With r2SCAN+rVV10, we obtain for a surface Si atom (bonded to 3 Si, and to F of the adsorbate; 2.8 Å below the adsorbate-free surface's top heavy atom) beside reacted NF3 (split into N (on Si) and 3 × F (on Si)) on Si(100)-2×1 surface saturated with H–Si–Si–NH2 dimers, all oriented the same way within a row (coverage 0.85 per nm²) (remark: other products may be lower) a lower end of the Si–Si bond-length range of 2.35 Å, a longest Si–Si bond length of 2.41 Å and a Si–F bond length to the adsorbate of 1.65 Å.

Calculations on the reaction Co(tmeda)Cl2* → Co(CH3N(CH2)CH2CH2N(CH3)CH3)Cl2* + H* on Si-terminated CoSi2(111) precovered with 8.1 H per nm² (1.49 nm² cell, tmeda: tetramethylethylenediamine) with rev-vdW-DF2 (remark: this method missed its lab check on clean surfaces' barriers; an adsorbed state may be short-lived; it may split as it lands; the layer has a lower arrangement that the search missed; the barrier may be far too high, as the path may not begin at the reactant's lowest pose) yield an Ea from the adsorbed reactant of 2.40 eV.

With CCSD(T)//ωB97X-D3(BJ), we obtain for the gas-phase dissociative ionization e⁻ + AlMe2(Me-amd) → AlMe(Me-amd) + CH3⁺ + 2 e⁻ (Me-amd: N,N'-dimethylacetamidinato) (remark: not checked against measurements) a thermodynamic energy threshold E_thr at 0 K of 13.45 eV.

Calculations on HCHO* dissociating to CH2* + O* on Ir(111) at 2.5 Me-amd/nm² (1.61 nm² cell, Me-amd: N,N'-dimethylacetamidinate) with r2SCAN+rVV10//rev-vdW-DF2 (remark: the same calculation in rev-vdW-DF2 missed its lab check on clean surfaces' barriers) yield an Ea from the adsorbed reactant of 1.13 eV and a reverse barrier referenced to the products adsorbed separately of 1.23 eV.

Calculations on the reaction Ti(CH3)2Cp2* → Ti(CH2)(CH3)Cp2* + H* on Si-terminated C54-TiSi2(111) precovered with 8.8 Si per nm² (1.82 nm² cell) with harmonic transition-state theory on r2SCAN+rVV10//rev-vdW-DF2 (remark: the same calculation in rev-vdW-DF2 missed its lab check on clean surfaces' barriers; the search may have missed a lower arrangement of the layer; only an estimate, as no saddle converged; may be too fast, as any rise to the separated fragments isn't counted) yield a common logarithm of the reaction probability per molecule striking the surface from the gas at 300 °C of -2.6.

Calculations on a P(O) center in ZnO (zinc oxide) (net spin 1 μB at charge 0 and 0 μB at charge -1) with HSE06 (remark: such barriers missed their lab check, and real ones can be far lower) yield a classical electron capture barrier at charge 0 from the configuration coordinate diagram of 0.01 eV, a Marcus electron-capture barrier, q = 0 of 0.01 eV and a nonradiative hole capture barrier in the Marcus approximation, charge state -1 before capture of 0.54 eV.

With ωB97X-D3(BJ), we obtain for the transition state of the gas-phase oxidative addition Rh(acac)(cod) + CH4 → RhH(acac)(CH3)(cod) (singlet path; acac: acetylacetonate, cod: 1,5-cyclooctadiene) a magnitude of the imaginary vibrational frequency of 940 cm-1 and a Hirshfeld group charge Q of the atoms originating from the first reactant of 0.09 e.

With LAK on r2SCAN geometries, we obtain for an O atom (bonded to 2 In and 1 Ga; 3.99 Å from the defect) at an O vacancy (charge +2; the missing O was bonded to 3 In and 1 Ga; nearest metals In at 2.2 Å, Ga at 2.2 Å, In at 2.3 Å, In at 2.5 Å and In at 3.3 Å) in amorphous InGaO_x (In/Ga = 3/1) (remark: such values missed their lab check; a learned potential made the glass; the structure isn't a minimum in HSE06) a C_Q(¹⁷O) of 3.44 MHz.

Calculations on Cd on Ge's site in α-quartz GeO2 [P3121] with DD-RSH-CAM (remark: a further charge may be stable) yield a lowest stable charge state of -2 e.

Calculations on a Zn atom (bonded to 4 O; 2.64 Å from the defect) at interstitial H (charge -1; as a hydroxyl; nearest metals Zn at 2.4 Å, In at 2.5 Å, Zn at 2.6 Å, In at 2.7 Å and Zn at 2.7 Å) in amorphous InZnO_x (In/Zn = 1/2) with r2SCAN (remark: not checked against measurements; a learned potential made the glass; it may ionize in a larger cell; metals trap two of the electrons, and in HSE06 such forms are almost never as stable as charge +1; without the cell's charged background, about 0.2 eV higher per unit of positive charge; with the core hole its sign may differ) yield an initial-state zinc 1s core-electron binding energy minus its mean value in the film without defects of 0.13 eV and a Zn 1s binding energy shift without final-state effects, relative to the same atom in the absence of the defect of 0.09 eV.

With r2SCAN, we obtain for Mn on Bi's site in Aurivillius-phase SrBi2Ta2O9 [Cmc21] a local magnetic moment on the Mn atom in charge state +1, within its PAW sphere of 2.73 μ_B, a local magnetic moment on the Mn atom in charge state 0, within its PAW sphere of 3.68 μ_B and a local magnetic moment on the Mn atom in charge state -1, within its PAW sphere of 4.51 μ_B.

With HSE06-D3(BJ)//r2SCAN+rVV10, we obtain for the reaction H2S(g) → SH* + H* (dissociative adsorption) at two atoms of one trimer (bare As and bare As) on (111)B-oriented GaAs with a clean 2×2 surface (1.66 nm² cell) (remark: not checked against measurements; other bonds change too) a reaction energy with the separated reactants as the zero of energy, to the product of 1.28 eV.

With r2SCAN+rVV10, we obtain for a cluster of 2 Nb atoms on a MoSe2 monolayer (lowest heaped or upright form) a shortest Nb-Nb internuclear distance in the cluster of 2.05 Å, a shortest bond length to surface Se of 2.66 Å, a Bader net charge on the supported cluster (positive = electron-deficient) of 0.62 e, a Hirshfeld net spin population N↑ − N↓ of the cluster of 2.0 μ_B and an adhesion energy relative to the free cluster frozen in its supported geometry (positive = bound) of 1.59 eV.

With PBEsol ΔSCF on r2SCAN+rVV10 geometries, we obtain for an N atom (in C8H24N4Ta; bonded to 2 C and Ta) of the adsorbed product of the step Ta(NMe2)5 → Ta(NMe2)4* + NMe2* on clean Mo(110) (coverage 0.89 per nm²) (remark: not checked against measurements; the product may have lower forms; the hole is probably overscreened in this small cell; a charge-transfer final state, so the main line may lie higher) a core-level N 1s binding-energy shift (relative to N bonded to 2 C and Ta in gaseous Ta(NMe2)5, a mean over 5 such atoms, after adding the adsorbate-free surface's work function) of 0.43 eV.

With r2SCAN+rVV10, we obtain for the band of the O-H stretch of OH bonded to Ga (one mode per cell) at the reacting site before the step O-H* + O-SiH2(NEt2)* → (O)2SiH2* + HNEt2 (earlier: SiH2(NEt2)2 binds at O-H and loses NEt2 as HNEt2) on amorphous InGaZnO4 with 6.9 OH/nm² (1.2 nm² cell) (remark: such values missed their lab check in r2SCAN+rVV10; one small patch, and a learned potential made the glass) a harmonic frequency of 3796 cm-1, a Morse estimate of the anharmonic vibrational wave number of 3610 cm-1 and an ω_harm (D in place of H) of 2763 cm-1.

With HISS, we obtain for Tc on Mg's site in MgO [Fm-3m] (net spin 2 μB at charge +1 and 1 μB at charge 0) a configuration coordinate displacement ΔQ for the +1/0 transition of 1.08 amu^½ Å and a largest atomic displacement between the +1 and 0 charge states of 0.10 Å.

With HSE06 ΔSCF, we obtain for an O atom (bonded to 2 Al at 1.77 to 1.82 Å and 1 In at 2.32 Å; bonded to the added In; 1.8 Å into the amorphous Al2O3 from the interface) at In on Al's site (charge 0; 2.1 Å into the amorphous Al2O3 from the interface) in a stack of non-crystalline Al2O3 layer over a non-crystalline InGaZn4O7 underlayer (remark: atoms' shifts narrowly missed their lab check; one small model of the interface) an oxygen 1s binding energy minus its average over the interior of the amorphous Al2O3 lacking the defect of 0.03 eV.

Calculations on the reaction NiO(iPr-dad)* → Ni(iPr-dad)* + O* on Ni(111) (iPr-dad: 1,4-diisopropyl-1,4-diazabutadiene) with harmonic transition-state theory on r2SCAN+rVV10//rev-vdW-DF2 (remark: the same calculation in rev-vdW-DF2 missed its lab check on barriers; its magnetic state may differ from rev-vdW-DF2's; the saddle has no imaginary mode on a rigid slab) yield a 200 °C forward rate constant, log10(k/s⁻¹) of 8.8, a 300 °C forward rate constant, log10(k/s⁻¹) of 9.6 and a 400 °C forward rate constant, log10(k/s⁻¹) of 10.2.

Calculations on the WSi2(103) surface Si vacancy (C11b, Si/W-terminated) (ideal cut) with PBEsol + transition-state theory with r2SCAN vibrations (remark: the same calculation in r2SCAN missed its lab check on pure metals' adatoms; this ideal face wouldn't be stable in equilibrium; may not be converged with the cell's size) yield a log10 of the surface mass-transport diffusivity δD (cm³/s) at 100 °C along [010], stoichiometric crystal of -42.5, a log10 of the surface mass-transport diffusivity δD (cm³/s) at 300 °C along [010], stoichiometric crystal of -31.4 and a log10 of the surface mass-transport diffusivity δD (cm³/s) at 400 °C along [010], stoichiometric crystal of -28.3.

Calculations on the band of the Si-O stretch of OH bonded to Si (one mode per cell) at the reacting site after the step O-H* + HfCl4 → O-HfCl3* + HCl on α-cristobalite SiO2(101) with 2.4 OSiMe3 and 2.4 OH per nm² (1.6 nm² cell) with r2SCAN+rVV10 (remark: one of several forms of this termination; the product may have lower forms) yield a mean internuclear distance r of the bonds taking part in the stretch of 1.618 Å and a bond-projected interatomic force constant in Cartesian coordinates of 28.3 eV/Å².

With HSE06 on r2SCAN geometries, we obtain for an O atom (bonded to 1 In and 2 Ga; 3.37 Å from the defect) at an O vacancy holding one H (charge +1; as H on metal; the missing O was bonded to 1 In and 2 Ga; nearest metals Ga at 1.9 Å, In at 2.2 Å, Ga at 2.3 Å, Ga at 3.1 Å and Ga at 3.7 Å) in amorphous InGaO_x (In/Ga = 1/2) (remark: such values missed their lab check; a learned potential made the glass) a C_Q(¹⁷O) of 5.75 MHz.

Calculations on an O atom (bonded to 1 Ga and 3 Zn at 1.86 to 2.16 Å) in amorphous GaZnO_x (Ga/Zn = 1/5) (defect-free, quenched sample 6) with r2SCAN (remark: such values missed their lab check; a learned potential made the glass) yield a C_Q(¹⁷O) of 2.63 MHz and an EFG asymmetry parameter η of 0.85.

With HSE06 ΔSCF, we obtain for an O atom (bonded to 2 Zr at 2.04 to 2.12 Å and 1 Hf at 2.21 Å; 3.5 Å from the defect's centre; 1.3 Å into the amorphous Hf0.5Zr0.5O2 from the interface) at an O vacancy (charge +2; 2.7 Å into the amorphous Hf0.5Zr0.5O2 from the interface) in a stack of non-crystalline Hf0.5Zr0.5O2 layer over a non-crystalline SiO2 underlayer (remark: atoms' shifts narrowly missed their lab check; one small model of the interface; includes a wider rearrangement of the stack; atoms move off their sites) an O 1s chemical shift relative to the same atom in the absence of the defect of 1.31 eV.

With HISS + one-dimensional multiphonon theory with HSE06 coupling, we obtain for vanadium (V, which isn't a vacancy) on Si's site in Si2N2O [Cmc21] (net spin 2 μB at charge -1 and 3 μB at charge -2) (remark: such values missed their lab check badly, and real capture can be far faster) an electron-capture cross section of the -1 charge state at 300 K, direct multiphonon process of 7.3e-20 cm².